Computed values

r2SCAN+rVV10 run on hexagonal GaO (space group #194) finished: mass density = 5.62 g/cm^3, signed distance to the hull of all other phases (positive above) = 143 meV/atom, cohesive energy Ec = 4.59 eV/atom
isotropic Eliashberg theory in r2SCAN run on cubic Sc3AlO (space group #221) finished: isotropic Eliashberg Tc (r2SCAN) = 0.5 K
DFT (r2SCAN) run on orthorhombic LiZnAs (space group #62) finished: volume per atom = 17.0 A^3/atom
DFT (r2SCAN) run on tetragonal Ag2CuAsS4 (space group #82) finished: direction-averaged phonon thermal conductivity of the isotopically pure crystal at room temperature from the Boltzmann transport equation with r2SCAN = 0.43 W/(m·K), r2SCAN BTE 4ph share of heat-carrying phonon scattering at room temperature = 38 %
r2SCAN+rVV10 run on tetragonal NaRuO4 (space group #88) finished: max. atomic moment = 0.35 μB, magnetisation μ0M = 0.00 T
DFT (r2SCAN) run on orthorhombic SrRhSn2 (space group #63) finished: flat-surface absorptance averaged over the solar spectrum = 47 %, localized surface plasmon resonance quality factor −ε1/ε2 at 532 nm = 0.00, reflectance R at λ = 532 nm = 40 %, daylight transmittance at a film thickness of 10 nm = 40 %, reflectance difference between polarizations at 532 nm = 1 points
optB86b-vdW run on triclinic PbGe2Br3Cl3 (space group #1) finished: formation enthalpy = -0.88 eV/atom
r2SCAN+rVV10 run on rhombohedral Mn2SbBr (space group #166) finished: mass density = 5.39 g/cm^3, signed distance to the hull of all other phases (positive above) = 255 meV/atom, cohesive energy Ec = 3.13 eV/atom
r2SCAN+rVV10 run on tetragonal LiBF4 (space group #82) finished: total (electronic + ionic) dielectric constant = 2.8
DFT (r2SCAN) run on monoclinic KNa2B3O6 (space group #9) finished: electronic part of the relative permittivity (εel) = 2.35, wavenumber of the softest optical phonon = 72 1/cm, maximum zone-center phonon frequency with LO-TO splitting = 1567 1/cm, reciprocal effective permittivity for polarons (1/ε∞ − 1/ε0) = 0.286
r2SCAN+rVV10 run on tetragonal Cs2Zr3O7 (space group #113) finished: formation enthalpy = -3.03 eV/atom
DFT (PBEsol) run on scheelite-type LuVO4 (space group I41/a) finished: magnetic moment = 0.00 μB/atom
hybrid DFT (HSE06) run on triclinic CsSbO(OH)4 (space group #2) finished: volume per atom = 12.9 A^3/atom
r2SCAN+rVV10 run on monoclinic Ge2TeSe (space group #8) finished: mass density = 5.81 g/cm^3, cohesive energy Ec = 3.43 eV/atom
hybrid DFT (HSE06) run on monoclinic AgP2 (space group #14) finished: theoretical min. direct gap = 1.43 eV
r2SCAN+rVV10 run on cubic Y3Al (space group #221) finished: max. atomic moment = 0.31 μB, magnetisation μ0M = 0.15 T, abs(P(EF)) = 33 %, energy gain of the FM state over the most stable alternative spin configuration = 12 meV per magnetic atom
hybrid DFT (HSE06) run on orthorhombic Ba3TaCuAs4 (space group #19) finished: theoretical band-gap energy = 1.12 eV
r2SCAN+rVV10 run on orthorhombic In3P2SBr (space group #31) finished: mass density = 4.50 g/cm^3, signed distance to the hull of all other phases (positive above) = 41 meV/atom, cohesive energy Ec = 3.34 eV/atom
DFT (r2SCAN) run on orthorhombic Ca3B2N4 (space group #64) (remark: without LO-TO splitting) finished: highest phonon wavenumber at q = 0 (without LO–TO splitting) = 1815 1/cm
r2SCAN with spin-orbit coupling run on tetragonal RbAgTe (space group #129) finished: r²SCAN band gap including spin–orbit coupling = 1.13 eV
r2SCAN+rVV10 run on orthorhombic KAg2Cl3 (space group #71) finished: formation enthalpy = -1.18 eV/atom
perturbation theory (r2SCAN) run on tetragonal Li3CuS2 (space group #115), temperature: 300, bands: hse06, carriers: holes, doping: 19 finished: clamped-ion permittivity ε∞ used for AMSET transport calculations = 4.9
DFT (PBEsol) run on Ba3IrN3 (space group P63/m) finished: theoretical band-gap energy = 0.00 eV
r2SCAN+rVV10 run on Ag2SrSnSe4 (space group I222) finished: mass density = 5.79 g/cm^3, signed distance to the hull of all other phases (positive above) = 7 meV/atom, cohesive energy Ec = 3.62 eV/atom
DFT (PBEsol) run on hexagonal Ni3ZnGaSn (space group #187) finished: intrinsic resistivity at 300 K = 6.9 μΩ-cm
DFT (r2SCAN) run on Na3TlF6 (space group R3), gap: HSE06, wavelength: 589, thickness: 500 finished: theoretical Kane energy EP of the lowest direct interband transition = 0.04 eV
DFT (r2SCAN) run on cubic K3AlF6 (space group #225) (remark: without LO-TO splitting) finished: highest phonon wavenumber at q = 0 (without LO–TO splitting) = 597 1/cm
r2SCAN+rVV10 run on SbSeBr (space group Pnma) finished: total (electronic + ionic) dielectric constant = 66.1
hybrid DFT (HSE06) run on orthorhombic Ba3NbAs3Se (space group #62) finished: theoretical band-gap energy = 1.47 eV
Boltzmann equation in r2SCAN run on α-B2O3 (space group P3121) finished: r2SCAN direction-averaged lattice thermal conductivity κL at room temperature = 9 W/(m·K) [experiment: B2O3 (amorphous): thermal conductivity = 0.58 W/(m K) (300 K)]
DFT (r2SCAN) run on cubic SrPtSi (space group #216) finished: mass density = 7.15 g/cm^3, signed distance to the hull of all other phases (positive above) = 822 meV/atom, cohesive energy Ec = 4.32 eV/atom, electronic density of states at the Fermi level N(EF) = 1.30 per eV per atom
DFT (r2SCAN) run on alpha-KNO3 finished: maximum phonon frequency ω_max at the Gamma point (no NAC) = 1472 1/cm, position of the strongest Raman peak between 700 and 1400 cm⁻¹ = 1077 1/cm, dS/dΩ of the strongest Raman line within 700–1400 cm⁻¹ = 46.4 10⁻⁹ per cm and steradian, Raman efficiency summed over all non-longitudinal modes between 700 and 1400 cm⁻¹ = 61.4 10⁻⁹ per cm and steradian, area of the dominant Raman band in the 700–1400 cm⁻¹ window normalised to the whole-spectrum area = 13 %